| crystal | symmetry | theory | result |
|---|---|---|---|
| BaSr2Si3O9 | P-1 | r2SCAN | C44 28.9 GPa; C55 30.5 GPa; C66 38.9 GPa; C14 -2.6 GPa; C15 0.1 GPa; C16 -11.2 GPa |
| Ca7TiN6 | Ibam | r2SCAN | C44 51.8 GPa; C55 42.5 GPa; C66 46.8 GPa |
| CaMgPtIn | Amm2 | r2SCAN | C11 101 GPa; C12 62.4 GPa; C13 40.5 GPa; C22 92.9 GPa; C23 44.1 GPa; C33 90.2 GPa |
| Hf3InB | Pm-3m | r2SCAN | C11 297 GPa; C12 49.0 GPa; C44 79.7 GPa |
| BaCaLaSbO6 | P-1 | r2SCAN | C45 -6.3 GPa; C46 -4.8 GPa; C56 9.3 GPa |
| BaV13O18 | P1 | r2SCAN+U | C24 8.7 GPa; C25 -20.2 GPa; C26 8.6 GPa; C34 9.1 GPa; C35 14.6 GPa; C36 -11.2 GPa |
| Hf2TiNi2Pt2As4 | Pm | r2SCAN | C11 215 GPa; C12 97.8 GPa; C13 93.3 GPa; C22 211 GPa; C23 105 GPa; C33 250 GPa |
| YPdSn | Pnma | r2SCAN | C44 45.5 GPa; C55 43.3 GPa; C66 38.7 GPa |
| Sr2CuMnO3S | P4/nmm | r2SCAN | C11 185 GPa; C12 76.8 GPa; C13 67.4 GPa; C33 133 GPa; C44 57.5 GPa; C66 73.4 GPa |
| (C6H8N2)(C6I2F4) | P-1 | r2SCAN+rVV10 | C24 -1.6 GPa; C25 -1.4 GPa; C26 -0.3 GPa; C34 -4.3 GPa; C35 -11.6 GPa; C36 3.1 GPa |
| Sc6FeCo5 | Immm | r2SCAN | C11 175 GPa; C12 58.0 GPa; C13 67.9 GPa; C22 164 GPa; C23 60.7 GPa; C33 173 GPa |
| Ba6PdS5 | C2/m | r2SCAN+rVV10 | C44 33.0 GPa; C55 33.0 GPa; C66 25.3 GPa; C15 -10.9 GPa; C25 11.0 GPa; C35 0.0 GPa |
| C24H26Br2Si2 | P-1 | r2SCAN+rVV10 | C11 16.1 GPa; C12 7.6 GPa; C13 7.2 GPa; C22 12.6 GPa; C23 7.1 GPa; C33 25.7 GPa |
| Zr3Te2 | I4/mmm | r2SCAN+rVV10 | C11 149 GPa; C12 79.4 GPa; C13 17.4 GPa; C33 50.2 GPa; C44 24.2 GPa; C66 93.2 GPa |
| K2Mn(SO4)2·2H2O | P-1 | r2SCAN+U | C24 -0.3 GPa; C25 -3.3 GPa; C26 -2.3 GPa; C34 5.3 GPa; C35 -3.5 GPa; C36 -7.1 GPa |
| MgB2O4 | C2/c | r2SCAN | C44 163 GPa; C55 103 GPa; C66 63.8 GPa; C15 -12.0 GPa; C25 -32.8 GPa; C35 -59.2 GPa |